* P2PbPd7 in I4/mmm, -1.2% biaxial strain in the (001) plane: r2SCAN ε_⊥ (normal to the (001) plane) 1.226 %
* Co2Ge2U in I4/mmm, +2.4% biaxial strain in the (001) plane: PBEsol average in-plane stress (tensile positive) 4.283 GPa
* Ge3SSe4Sn2 in R3m, +1.2% biaxial strain in the (10-10) plane: LDA theoretical E_g^dir 0.377 eV
* As2GaIn in R-3m, -0.75% biaxial strain in the (11-20) plane: HSE06 DOS within ~0.2 eV of E_F 0.451 states/eV per atom, mean Fermi speed 8.550 10⁵ m/s
* As2CuK4Rb in R-3m, on the lattice of RbK4CuSb2: r2SCAN C33 6.91 GPa, C44 2.70 GPa, ν_H 0.259, polycrystalline P-wave velocity 2.225 km s⁻¹, transverse elastic wave velocity in the polycrystal 1.269 km s⁻¹, Debye temperature from elastic wave velocities 126.6 K
* Pd4Cu3Sn2 in C2/m, -1% biaxial strain in the (100) plane: HISS DOS within ~0.2 eV of E_F 0.201 states/eV per atom, strain energy E_s 2.481 meV atom⁻¹, average in-plane stress (tensile positive) -2.610 GPa
* CuO4Sn3 in P4mm: rev-vdW-DF2 ΔH_f -1.21 eV/atom
* As2Ga3InP2 in Cm: LDA ΔH_f -0.32 eV/atom
* FeMg2O6Ru in R3, R3 order with 23% unlike pairs: HSEsol (remark: doubtful: it includes the strain energy of another functional's geometry) energy measured from that of the R3 ordering with an unlike-pair fraction of 100% -58.15 meV atom⁻¹
* AuLiSe in Cmcm: r2SCAN atomic volume 24.8 Å³ per atom
* CaGe3Te4 in Pm: r2SCAN-L ΔH_f -0.46 eV/atom
* LiNaS2Zn in P3m1, -0.75% biaxial strain in the (0001) plane: TASK m_e* 0.29 m_0
* Al2O6PbZr in R3: RPA@r2SCAN ΔH_f -2.89 eV/atom
* C8H32B6CrO2 in P21/c, at 4.5 GPa: r2SCAN+SOC (remark: not the ground state; doubtful: the run may have ended in a false, metastable or unconverged electronic or spin state) theoretical energy gap 1.70 eV
* GaSTeTl in P3m1, +2% biaxial strain in the (0001) plane: rev-vdW-DF2 DOS within ~0.2 eV of E_F 0.119 states/eV per atom, strain energy E_s 3.877 meV atom⁻¹, average in-plane stress (tensile positive) 1.096 GPa
* AlSc3 in Pm-3m: GW (G₀W₀@PBEsol) DOS within ~0.2 eV of E_F 1.429 states/eV per atom, mean Fermi speed 2.524 10⁵ m/s